Simulation summary

Q: What does DD-PBE0 on HSE06 geometries give for the tin–selenium complex (Sn_Si–Se_Si) in diamond cubic elemental silicon in Fd-3m (charge +1, spin 1/2, about C3v symmetry, nucleus: Si with 4 Si at 2.35 to 2.36 Å, 5.81 Å from the atom with the most spin, mean of 3 alike) (remark: probably depends on the cell's size)?
A: The Voronoi spin population of the atom is 0.005 electrons.

Task: estimate the r2SCAN on HSE06 geometries result for Nb on Sn's site next to Zn on Sn's site in rutile SnO2 in P42/mnm (charge +1, spin 1, about C1 symmetry, nucleus: Sn with 6 O at 2.02 to 2.21 Å, 3.69 Å from the atom with the most spin).
Answer: Voronoi spin population of the atom -0.008 electrons

Task: estimate the r2SCAN on HSE06 geometries result for Si on La's site next to Zr on La's site in hexagonal La2O3 in P-3m1 (charge +1, spin 1/2, about Cs symmetry, nucleus: Zr with 5 O at 2.04 to 2.45 Å and 1 Si at 3.09 Å, part of the defect and with the most spin) (remark: this charge is never the stable one).
Answer: Voronoi spin population of the atom 0.504 electrons

Q: What does HSE give for the titanium–sulfur complex (Ti_Al–S_N) in wurtzite aluminium nitride (charge +1, spin 1/2, about Cs symmetry, nucleus: Al with 4 N at 1.86 to 1.94 Å, 2.76 Å from the atom with the most spin, mean of 2 alike)?
A: The Voronoi spin population of the atom is 0.009 electrons, the l = 0 projected spin population in the atom's PAW sphere is 0.001 electrons, the Np↑ − Np↓ in the atom's PAW sphere is -0.001 electrons and the d-projected spin magnetization within the atom's PAW sphere is 0.003 electrons.

Q: What does DD-PBE0 on HSE06 geometries give for W on Si's site in 3C-SiC in F-43m (3C polytype, charge 0, spin 1, about Td symmetry, nucleus: W with 4 C at 2.03 Å, part of the defect and with the most spin)?
A: The Voronoi spin population of the atom is 1.376 electrons.

Q: What does PBEsol on HSE06 geometries give for the manganese–arsenic complex (Mn_Ga–As_N) in hexagonal gallium mononitride (charge -1, spin 5/2, about C3v symmetry, nucleus: Mn with 3 N at 2.05 Å and 1 As at 2.35 Å, part of the defect and with the most spin)?
A: The Voronoi spin population of the atom is 4.175 electrons.

Q: What does r2SCAN on HSE06 geometries give for the vacancy–sulfur complex (V_O–S_O) in quartz (silicon(IV) oxide) in P3_221 (charge -1, spin 1/2, about C1 symmetry, nucleus: Si with 4 O at 1.58 to 1.62 Å, 5.18 Å from the atom with the most spin) (remark: a lower, rearranged state exists)?
A: The Voronoi spin population of the atom is 0.007 electrons.

Q: What does HSE give for the fluorine–sulfur complex (F_i–S_O) in m-hafnium(IV) oxide (charge 0, spin 1/2, on the O site with 3 Hf at a mean 2.08 Å, about C1 symmetry, nucleus: F with 3 Hf at 2.24 to 2.52 Å, 4 O at 2.38 to 2.55 Å and 1 S at 2.54 Å, part of the defect, 2.54 Å from the atom with the most spin) (remark: this charge is never the stable one)?
A: The Voronoi spin population of the atom is 0.017 electrons and the Np↑ − Np↓ in the atom's PAW sphere is 0.010 electrons.

Q: What does r2SCAN on HSE06 geometries give for substitutional nickel (Ni_C) in carbon (C) in Fd-3m (charge +1, spin 1/2, about C2v symmetry, nucleus: C with 4 C at 1.52 to 1.56 Å, 2.47 Å from the atom with the most spin, mean of 4 alike)?
A: The Voronoi spin population of the atom is -0.003 electrons.

Q: What does HSE give for the nitrogen–aluminum complex (N_O–Al_Zr) in hafnium zirconate (HfZrO4) in Pc (polar orthorhombic phase, Hf and Zr in alternate (001) planes, charge +3, spin 1/2, on the O site with 1 Hf and 2 Zr at a mean 2.11 Å, about C1 symmetry, nucleus: Hf with 7 O at 2.10 to 2.25 Å, 3.17 Å from the atom with the most spin)?
A: The Voronoi spin population of the atom is 0.004 electrons, the Np↑ − Np↓ in the atom's PAW sphere is 0.001 electrons and the d-projected spin magnetization within the atom's PAW sphere is 0.004 electrons.

Task: estimate the DD-PBE0 on HSE06 geometries result for the phosphorus–bismuth complex (P_Ge–Bi_Ge) in alpha-germanium (at the measured lattice, charge +1, spin 1/2, about Cs symmetry, nucleus: Bi with 3 Ge at 2.70 Å and 1 P at 2.76 Å, part of the defect, 2.76 Å from the atom with the most spin) (remark: this charge is never the stable one).
Answer: Voronoi spin population of the atom 0.108 electrons

Task: estimate the PBEsol on HSE06 geometries result for F on O's site next to P on Si's site in ZrSiO4 in I41/amd (charge -1, spin 1/2, about C1 symmetry, nucleus: P with 3 O at 1.62 to 1.65 Å, part of the defect, 3.06 Å from the atom with the most spin) (remark: this charge is never the stable one).
Answer: Voronoi spin population of the atom 0.047 electrons

Task: estimate the r2SCAN on HSE06 geometries result for Se on As's site next to interstitial H in zinc-blende GaAs in F-43m (charge +1, spin 1/2, about C3v symmetry, nucleus: Ga with 1 H at 1.69 Å and 3 As at 2.42 Å, 3.45 Å from the atom with the most spin) (remark: this charge is never the stable one).
Answer: Voronoi spin population of the atom 0.123 electrons

Q: What does DD-PBE0 on HSE06 geometries give for the phosphorus–magnesium complex (P_Si–Mg_Si) in beta-trisilicon tetranitride in P6_3/m (charge +1, spin 1, about C1 symmetry, nucleus: Si with 4 N at 1.71 to 1.74 Å, 4.57 Å from the atom with the most spin)?
A: The Voronoi spin population of the atom is -0.002 electrons.

Q: What does PBEsol on HSE06 geometries give for the vacancy–titanium complex (V_O–Ti_Hf) in zircon-type hafnium(IV) silicate (charge +1, spin 1/2, about Cs symmetry, nucleus: Hf with 8 O at 2.11 to 2.27 Å, 3.62 Å from the atom with the most spin)?
A: The Voronoi spin population of the atom is 0.003 electrons.

Task: estimate the HSE result for the vacancy–silicon complex (V_O–Si_Y) in C-type yttrium sesquioxide (charge +2, spin 1/2, on the Y site with 6 O at a mean 2.28 Å, about C1 symmetry, nucleus: Y with 5 O at 2.19 to 2.46 Å, with the most spin).
Answer: Voronoi spin population of the atom 0.233 electrons, l = 0 projected spin population in the atom's PAW sphere 0.017 electrons, Np↑ − Np↓ in the atom's PAW sphere 0.043 electrons, d-projected spin magnetization within the atom's PAW sphere 0.056 electrons and f-orbital spin population in the atom's PAW sphere 0.003 electrons